DFT results

Task: estimate the LDA result for a two-dimensional (2D) nanosheet of As2Se3 (space group P21/c, no. 14) (1 layer thick).
Answer: calculated smallest direct gap 1.597 eV
When bulk As2Se3 (phase not stated) is measured, the smallest direct gap is 2.2 eV (single crystal, optical absorption and photoconduction).

Q: What does PBE+D3(BJ) give for ordered In0.8Al0.2N(110) (space group C2/m, no. 12) (thickness t = 12.1 Å)?
A: The work function is 4.66 eV.

Q: What does PBEsol give for a sheet of Zr3Cl2F4?
A: The mean distance to the nearest neighbour is 2.310 Å, the height between the outermost atoms is 3.693 Å, the lattice constant a is 5.419 Å, the mean distance from Cl to its 3 nearest neighbours is 2.587 Å and the mean distance from F to its 3 nearest neighbours is 2.233 Å.

Task: estimate the PBE+D3(BJ) result for a two-dimensional (2D) nanosheet of SnMoS2Se2 (space group Cm, no. 8) (1 layer thick).
Answer: energy of formation -0.26 eV per atom

Q: What does PBE give for HfNbC2 (space group P-6m2, no. 187)?
A: The elastic constant C13 is 179.9 GPa, the elastic constant C33 is 427.0 GPa, the elastic constant C44 is 145.3 GPa, the Poisson's ratio (Hill average) is 0.262, the longitudinal speed of sound in a polycrystal is 6.674 km/s and the transverse speed of sound in a polycrystal is 3.788 km/s.

Q: What does LDA give for ordered Ge0.5Si0.5O2(110) (space group C2221, no. 20) (thickness t = 10.0 Å)?
A: The ionization potential is 8.30 eV.

Q: What does PBEsol give for a two-dimensional (2D) nanosheet of NbSnPtSe2S4?
A: The energy of mixing from NbSnPtS6 and NbSnPtSe6 as such sheets is 11.40 meV/atom.

Task: estimate the PBEsol+D3(BJ) result for wurtzite AlAs(11-20) (space group P63mc, no. 186) (thickness t = 10.0 Å).
Answer: electron affinity 3.84 eV
In the lab, AlAs (F-43m) shows an electron affinity of 3.5 eV (approximate value).

Task: estimate the rev-vdW-DF2 result for ordered W0.5Mo0.5O3 (space group Pm, no. 6).
Answer: lattice constant a 3.842 Å, lattice constant b 3.740 Å, lattice constant c 7.290 Å, density 6.130 g/cm³, mean distance to the nearest neighbour 1.788 Å and β of the conventional cell 103.6 °

Q: What does optB88-vdW give for GeZnSnO4 (space group Imma)?
A: The energy of formation is -1.52 eV per atom.

Task: estimate the LDA result for CdSb(001) (space group Pbca, no. 61) (thickness t = 8.7 Å).
Answer: electron affinity 4.03 eV

Q: What does PBE give for Al2CS(11-20) (space group R3m, no. 160) (thickness t = 8.5 Å)?
A: The density of states within about 0.2 eV of the Fermi level is 0.248 states/eV per atom.

Task: estimate the PBEsol result for oP10-FeB4(010) (thickness t = 13.2 Å).
Answer: surface energy 3.79 J/m²

Q: What does PBEsol give for CaCuAlSb2 (space group P3m1, no. 156)?
A: The lattice constant a is 4.395 Å, the lattice constant c is 7.577 Å, the density is 4.900 g/cm³, the mean distance to the nearest neighbour is 2.697 Å and the shortest distance between two atoms is 2.553 Å.

Task: estimate the LDA result for ilmenite-type MgGeO3(0001) (thickness t = 9.3 Å) (remark: doubtful: it includes the strain energy of another functional's geometry).
Answer: surface energy 1.31 J/m²

Q: What does PBEsol give for C_i (q = 0) in MoGeSi (space group I4mm, no. 107) (cell size N_atoms = 27)?
A: The density of states within about 0.4 eV of the Fermi level is 0.223 states/eV per atom.